Computed values

With r2SCAN+rVV10, we obtain for As₄Ga₄SZn (R3m, rhombohedral) a lattice thermal conductivity along the most conductive direction at 300 K (BTE, r2SCAN) of 24.66 W/m-K. With r2SCAN+rVV10, we obtain for beta-gallium monotelluride a lattice thermal conductivity along the most conductive direction at 300 K (BTE, r2SCAN) of 17.96 W/m-K. With Boltzmann equation in r2SCAN+rVV10, with Mg's mass set to 112.4, we obtain for Mg2TeSe (R3m) (temperature: 300, mass of: Mg, mass: 112.4) a r2SCAN Boltzmann-transport lattice thermal conductivity κ_lat at 300 K, averaged over x, y and z, with the mass of one element artificially changed of 7.27 W/m-K, a r2SCAN Boltzmann-transport lattice thermal conductivity κ_l along the best-conducting direction at 300 K after mass substitution on one element of 7.54 W/m-K, a lowest directional κ_L at 300 K (r2SCAN, phonon BTE, mass of one element altered) of 6.73 W/m-K, a r2SCAN-BTE phonon thermal conductivity anisotropy factor (highest/lowest direction) at 300 K after changing the atomic mass of one element of 1.12, a r2SCAN BTE isotope-pure κ_ph at T = 300 K, averaged over directions, with one element assigned a different mass of 7.59 W/m-K and a mean fractional linewidth ⟨Γ/ω⟩ at T = 300 K from the phonon BTE (r2SCAN, one element assigned a different mass) of 1.27 %. With DFT-HSE06, we obtain for CdGaNO (Pca2₁, orthorhombic) a computed band gap of 1.69 eV. Calculations on TaGe2 (P6222) with Eliashberg theory (on r2SCAN's linear response, with PBEsol's spin-orbit correction) yield a ξ_0 (clean limit, r2SCAN + any SOC correction) of 162 nm, a r2SCAN λ⟨ω²⟩ with spin-orbit correction where applied of 193 meV² and an α²F-weighted log-average phonon energy from r2SCAN, including any correction for SOC of 16.2 meV. Calculations on CoGeMn₂ (Imm2, orthorhombic) with DFT-r2SCAN yield an atomic volume of 13.1 Å³/atom. Calculations on sulvanite Cu3NbTe4 (P-43m) with strained cells' stresses (r2SCAN+rVV10) yield a longitudinal modulus used as AMSET input of 71 GPa. Calculations on Bi₂SbTe₃ (P3̄m1, trigonal) with r2SCAN+rVV10 yield a net magnetization of 0.00 μ_B/atom. With DFT-r2SCAN, we obtain for Cu₂GeS₃TeZn (010) (Cm, monoclinic) a surface formation energy of 0.50 J m-2. Calculations on GaO₆Si₂ (P1̄, triclinic) with r2SCAN+rVV10 yield an atomic volume of 12.5 Å³/atom. With vdW-DF3-opt2, we obtain for GeInSe (R3̄m, rhombohedral) a D_calc of 5.33 g/cm³, an energy above the convex hull of competing phases of 9 meV/atom and a DOS at the Fermi level of 0.00 per eV per atom. Calculations on O₈Pb₃Sr₂ (C2/m, monoclinic) with an optimally tuned hybrid (PBE-based, with a spin-orbit correction) yield a computed difference between the minimum direct gap and the fundamental gap with the optimally tuned hybrid functional of 0.19 eV.